Computed values

HSE06 on r2SCAN geometries gives a Ga atom (bonded to 4 O; 3.43 Å from the defect) at an O vacancy holding one H (charge +1; as H on metal; the missing O was bonded to 3 In and 1 Ga; nearest metals In at 2.1 Å, In at 2.4 Å, In at 2.5 Å, Ga at 3.2 Å and Ga at 3.4 Å) in amorphous InGaO_x (In/Ga = 3/1) (remark: such values missed their lab check; a learned potential made the glass; includes a lasting rearrangement of the glass) a C_Q(⁷¹Ga) of 16.6 MHz. transition-state theory on r2SCAN+rVV10 gives the reaction O-H* + HfI4 → O-HfI3* + HI at a full inhibitor layer of ethanol (bound by EtOH + OH* → C2H5O* + H2O; 5.9 per nm²), less one molecule per cell, on amorphous HfO2 with 6.7 OH per nm² (1.19 nm² cell, gas at 10 Pa) (remark: not checked against measurements; a lower path may exist; an unconfirmed saddle; one patch of a glass that a learned potential made; with estimated vibrations) a base-10 logarithm of the Arrhenius A factor for reaction from the adsorbed precursor state in s⁻¹ at 250 °C of 12.0 and a log10 of the rate constant from the adsorbed state in s⁻¹ at 250 °C of -0.7. r²SCAN predicts that an In atom (neighbours O at 2.00, 2.07, 2.08, 2.21 and 2.22 Å; nearest metal Ga at 2.96 Å; 4.88 Å from the defect) at an O vacancy (charge +1; the missing O was bonded to 2 In and 1 Ga; nearest metals Ga at 1.9 Å, In at 2.0 Å, In at 2.5 Å, Ga at 3.3 Å and In at 3.7 Å) in amorphous InGaZnO4 of low density (4.75 g/cm³) (remark: not checked against measurements; a learned potential made the glass; this method's Ga and In couplings were 30 to 70% too small in two measured radicals; the isotropic part lacks core polarization; this form is never the stable one in HSE06) has an isotropic hyperfine parameter a for In-115 of 48.5 MHz, a weakest principal hyperfine coupling to the indium-115 nucleus of 45.0 MHz, a ¹¹⁵In hyperfine interaction along the principal axis of second-strongest coupling of 45.4 MHz and a largest-magnitude principal value of the ¹¹⁵In hyperfine tensor of 55.2 MHz. RPBE//rev-vdW-DF2 predicts that Ru(PF3) adsorbed on Ru(0001) with an O precoverage of 9.8 nm⁻² (surface cell area 1.02 nm²) (remark: the same calculation in rev-vdW-DF2 missed its lab check on clean surfaces; a bond is so stretched that an adsorbate may be little more than its pieces; a ligand is bound by another atom than usual) has a change in adsorbate binding energy from the clean surface (positive = weakened, negative = strengthened) of 0.89 eV. rev-vdW-DF2 gives SiCl3N(CH3)2 adsorbed on the TiSi2 (131) facet terminated by silicon and titanium (C54 structure, a axis shortest, c axis longest) a minimum adsorbate–surface N–Ti distance of 2.42 Å, a d(C–N) in the adsorbate of 1.50 Å, a d(N–Si) in the adsorbate of 1.78 Å and a r_max(Si–Cl), adsorbate-internal bonds of 2.06 Å. HISS predicts that interstitial H near the SiO2/GaN interfaces on both polar faces (5.0 Å into the GaN from interface 1, the Ga face, (0001), of GaN against SiO2, bonded to 1 N at charge +1, bonded to 3 Ga at charge -1, Fermi level at the VBM of GaN, against H2 molecules) (remark: one site in one model; not checked against measurements) has a formation energy of the +1 charge state of -1.17 eV, a formation energy of the 0 charge state of 3.12 eV and a formation energy of the -1 charge state of 5.46 eV. r2SCAN with spin–orbit coupling + Boltzmann transport with a constant mean free path gives Sr3Ir4Sn4 in I-43m (r2SCAN-relaxed structure) (remark: the same calculation in r2SCAN missed its lab check; the mean Hall coefficient's sign depends on the scattering that is assumed) an ordinary R_H at 295 K (low-field limit, negative if electron-like) of 4.74 ×10⁻¹⁰ m³/C. r2SCAN+rVV10 + transition-state theory with a kT/h prefactor gives an O vacancy near the interface of amorphous Al2O3 on amorphous InGa3Zn2O8 (1.2 Å into the amorphous Al2O3 from interface 1, total charge 0, reaction: the O vacancy + H2 → 2 H on its cations) (remark: one path at one site in one model; the products have a lower arrangement; not checked against measurements) a log10 of the backward rate constant in s⁻¹, including ZPE correction, at 125 °C of 3.0 and a log10 of the backward rate constant in s⁻¹, including ZPE correction, at 400 °C of 7.3. transition-state theory on ωB97M-V//r2SCAN+rVV10 gives the reaction O-H* + HfCl4 → O-HfCl3* + HCl on methylated amorphous SiO2 with 2.8 Si-CH3/nm² and 1.4 OH/nm² (model of SiOCH) (1.45 nm² surface unit cell, gas-phase pressure of 10 Pa) (remark: r2SCAN+rVV10 missed its lab check on sticking probabilities; one patch of a glass that a learned potential made; the slab may have a lower form) a log10 of the net rate per site in s⁻¹ at 150 °C, ignoring competing reactions of 2.7, a log10 of the net rate per site in s⁻¹ at 250 °C, ignoring competing reactions of 2.1, a log10 of the net rate per site in s⁻¹ at 350 °C, ignoring competing reactions of 1.7 and a log10 of the net rate per site in s⁻¹ at 450 °C, ignoring competing reactions of 1.4. r2SCAN+rVV10 predicts that a surface Si atom (bonded to 4 Ni and Si, and to O of the adsorbate; 0.1 Å above the adsorbate-free surface's top heavy atom; one of 2 alike) beside reacted acetic acid (split into C2H3O (on Ni and Si) and OH (on Si)) on clean (010) face of orthorhombic NiSi (Pnma, shortest axis b) (surface coverage 0.89 nm⁻²) (remark: the thin slab distorts; the surface is metastable, as it has a lower form; other products may be lower) has a smallest bonded Si–Ni distance of 2.27 Å, a longest Si–Ni bond of 2.41 Å, a Si–Si bond length of 2.57 Å and a bond length between surface Si and adsorbate O of 1.65 Å. r2SCAN with semicore states gives an O atom (bonded to 1 In and 3 Zn at 1.93 to 2.20 Å) in amorphous In-Ga-Zn oxide (In:Ga:Zn = 1:3:6) (defect-free, quenched sample 2) (remark: such values missed their lab check; a learned potential made the glass) a ¹⁷O C_Q of -2.19 MHz. PBEsol on rescaled r2SCAN geometries predicts that an isolated 0.67 nm thick (111) slab of Ta in Im-3m (7 ML thick) (remark: not checked against measurements) has an energy per atom relative to the bulk crystal at 0 K of 1.014 eV atom⁻¹ and an effective surface energy γ_eff at 0 K (excess energy per nominal area) of 3.05 J m-2. ωB97M(2) with measured sublimation enthalpies gives the reaction Mo((CH3)3CN)2Cl2(g) + 1/2 N2H4(g) → Mo(s) + 2 CH3C(CH2)CH3(g) + H2(g) + 3/2 N2(g) + 2 HCl(g) (remark: the same calculation in ωB97M-V missed its lab check) a heat of reaction at 298 K (ΔH) of 1.31 eV. DD-r2SCAN predicts that Ru on Zr's site in monoclinic ZrO2 in P21/c (net spin 3 μB at charge +1 and 2 μB at charge 0) has a configuration-coordinate difference ΔQ between the q = +1 and q = 0 equilibrium geometries of 1.50 amu^½ Å and a maximum displacement of any atom between the q = +1 and q = 0 geometries of 0.14 Å. r2SCAN ΔSCF on r2SCAN+rVV10 geometries gives a Hf atom (bonded to 4 Cl, and to O of the surface) of intact adsorbed HfCl4 on bare, unpassivated (100) MgO (surface coverage 0.71 nm⁻²) (remark: its lab check passed, but had no case like this; its calibration, in a metal, may not carry over; a bond of the surface opens; less sure, as electrons probably drifted into a level that the hole pulls down; less sure for a transition metal in a compound) a Hf 4f7/2 binding energy (referenced to the vacuum level of the adsorbate-free surface, calibrated to one measured line) of 21.82 eV. harmonic transition-state theory on rev-vdW-DF2 predicts that the reaction Ti(CH3CH(CH3)O)(NH2)* → Ti(CH3CH(CH3)O)* + NH2* on N/Ti-terminated TiN(100) (remark: this method missed its lab check on barriers) has a log₁₀ of the forward rate constant k_f (s⁻¹) at 200 °C of -10.0, a log₁₀ of the forward rate constant k_f (s⁻¹) at 300 °C of -6.0, a log₁₀ of the forward rate constant k_f (s⁻¹) at 400 °C of -3.3 and a log10(k_rev/s⁻¹) at 300 °C, per site at unit coverages of 10.7. transition-state theory on HSE06-D3(BJ)//r2SCAN+rVV10 gives dimethylbis(methylcyclopentadienyl)hafnium adsorbed on AlN(0001), with NH2 on three in four of the top Al atoms and NH3 on the rest (1.00 nm² cell) (remark: not checked against measurements; the polar slab has an unscreened field) an Arrhenius desorption activation energy of the intact molecule at 250 °C of 0.70 eV, a log10 of the molecular desorption rate constant in s⁻¹ at 150 °C of 9.1, a log10 of the molecular desorption rate constant in s⁻¹ at 250 °C of 10.7, a log10 of the molecular desorption rate constant in s⁻¹ at 350 °C of 11.8 and a log10 of the molecular desorption rate constant in s⁻¹ at 450 °C of 12.5. PBEsol + Landauer transport predicts that Al substituting for Cu at the asymmetric 37° grain boundary (-4 -3 5)/(-1 0 1) in θ-CuAl2 (antisites at 1.73 at./nm² in the lowest-energy distribution found) (remark: the same calculation in r2SCAN missed its lab check on pure metals' clean boundaries; includes any change in the boundary's own structure) has a segregation-induced change in GB specific resistance of -0.041 fΩ m². r2SCAN+rVV10 predicts that 1L-SnS (SnS-type) (at +2% strain along the armchair axis with the other axis held, uniform polarization reversal at fixed lattice, at the transition state) (remark: not checked against measurements) has a shortest Sn–S interatomic distance for Sn with 5 neighbours of 2.54 Å and a longest Sn–S contact around Sn in 5-fold coordination of 3.29 Å. ωB97M-V//PBE0-D3(BJ) gives the gas-phase reaction MoI3 + SiH4 → MoHI2 + SiH3I (remark: not checked against measurements; the saddle lies below the separated products; oxidative addition wasn't searched) a ΔH^‡ at 298 K for one step, referenced to isolated reactants of 44.7 kJ mol⁻¹, a one-step free-energy barrier at T = 298 K and p = 1 bar, measured from the isolated reactants of 88 kJ mol⁻¹, a one-step free-energy barrier at T = 500 K and p = 1 bar, measured from the isolated reactants of 117 kJ mol⁻¹ and a one-step free-energy barrier at T = 700 K and p = 1 bar, measured from the isolated reactants of 147 kJ mol⁻¹. LAK on r2SCAN geometries gives a Ga atom (bonded to 4 O at 1.82 to 1.89 Å) in amorphous InGaZnO_x (In/Ga/Zn molar ratio 1/1/4) (defect-free, melt-quenched sample 2) (remark: such values missed their lab check; a learned potential made the glass) a C_Q(⁷¹Ga) of 11.8 MHz. LAK + Boltzmann transport with a constant mean free path predicts that Rh7B3 in P63mc (r2SCAN structure) (remark: the same calculation in r2SCAN missed its lab check) has an effective carrier density derived from the magnitude of the averaged Hall coefficient at 295 K of 5.55 ×10²² cm⁻³ and a μ_H(295 K) per nm of mean free path of 0.773 cm²/(V s). rev-vdW-DF2 predicts that MoO2I2* → MoOI2* + O* on the Si-terminated (10-11) surface of hexagonal MoSi2 (remark: this method puts whole depositions too far uphill) has a reaction energy relative to isolated adsorbed species, without coadsorbate interactions of -0.58 eV. PBEsol on rescaled r2SCAN geometries gives a free-standing 1.86 nm thick (111) film of Cu in Fm-3m (9 atomic layers, with 9 O atoms/nm² adsorbed in an ordered layer on the top face) (remark: not checked against measurements) a surface binding energy per adsorbed O atom with respect to ½ O2 (negative if favourable, not ZPE-corrected) of -1.13 eV. DLPNO-CCSD(T)/CBS//B3LYP-D4 plus ωB97M-V/SMD solvation with no outer waters and a literature proton hydration energy predicts that the aqueous equilibrium [SbCl(OH)2] + Cl⁻ + H⁺ ⇌ [SbCl2(OH)(H2O)] (remark: not checked against measurements, and ωB97M-V/SMD's mean absolute error on binding constants is 8.1 log units) has a log K at 25 °C of 7.4. PBEsol ΔSCF on r2SCAN+rVV10 geometries gives a surface Ge atom (bonded to 3 Ge, and to Si of the adsorbate; 0.4 Å below the adsorbate-free surface's top heavy atom) beside reacted trisilylamine (split into H8NSi3 (on Ge) and H (on Ge)) on bare Ge(100), with buckled dimers (p(2×2)) (coverage 0.78 per nm²) (remark: its lab check passed, but had no case like this; a 3p hole stands in for the 3d one; other products may be lower) a Ge 3d5/2 binding energy (referenced to the vacuum level of the adsorbate-free surface, calibrated to one measured line) of 33.91 eV and a germanium 3d5/2 core-electron binding energy shift (ΔCEBE) from the same level in the substrate of 0.08 eV. r²SCAN predicts that P at the Rh(111)/α-quartz SiO2(0001) coincidence interface with O-terminated SiO2 (solute on the most compressed Rh site, one per 0.81 nm², 13:4 cell match, 13.9° rotation, SiO2 strain -1.5% and -1.5%) (remark: not checked against measurements; an idealized interface, with no sites tried inside the SiO2; a lower, rearranged form isn't counted) has an E_seg relative to a substitutional site in bulk Rh (negative if bound) of -0.74 eV. PBEsol + non-self-consistent spin-orbit coupling on rescaled r2SCAN geometries gives an isolated 1.83 nm thick (100) slab of Nb in Im-3m (11 ML, T = 300 K, I ∥ [001]) (remark: not checked against measurements) a ballistic conductance divided by width (G_b/W) of 28.5 G₀/nm, a ballistic conductance per unit cross-sectional area of 1.22 ×10¹⁵ S/m², a ratio of ballistic conductance per cross-sectional area to that of the bulk of 0.620 and a fraction of bulk conductivity at the same constant scattering time of 0.481. GGA-PBEsol gives the band of the bend of H bonded to Ge and Si (mixed with the bend of SiH bonded to three Si; the lower in wavenumber of 2 such; one mode per cell) at the reacting site after the step GeH3* → GeH* + H2(g) (at two bonded surface atoms (Si-GeH3 and Si-H)) on H-terminated Si(110) (apart from the reaction site) (cell area 1.3 nm²) (remark: not checked against measurements; the product may have lower forms) an integrated IR absorption intensity per cell, polarised along the surface normal of 0.0 km/mol. HSE06 ΔSCF gives a Si atom (bonded to 3 O at 1.61 to 1.62 Å and 1 Si at 2.32 Å; 1.4 Å from the defect's centre; 5.1 Å into the amorphous SiO2 from the interface) at an O vacancy (charge 0; 5.3 Å into the amorphous SiO2 from the interface) in a stack of SiO2/Si(001) interface (remark: atoms' shifts narrowly missed their lab check; one small model of the interface; the frozen core made Si's shifts 12% too large in test molecules; includes this model's interface dipole) a Si 2p core-level shift relative to the mean binding energy inside defect-free Si of 3.28 eV. r2SCAN+rVV10//rev-vdW-DF2 predicts that an adlayer of iPr-amd on Ni(111) (1.32 nm² cell, iPr-amd: N,N'-diisopropylacetamidinate) (remark: not checked against measurements; its magnetic state may differ from rev-vdW-DF2's) has a coverage-dependent average formation energy per adsorbate, θ = 2.3 nm⁻², relative to CH4, NH3 and H2 in the gas phase of 6.78 eV. RPBE on r2SCAN geometries gives Cu on Mo's site in MoP in P-6m2 (rich limits set by the pure elements or spontaneous vacancies, ignoring other compounds) (remark: not checked against measurements) a solution energy of Cu under Mo-rich conditions, relative to bulk Cu of 2.28 eV and a solution energy of Cu under P-rich conditions, relative to bulk Cu of 1.02 eV.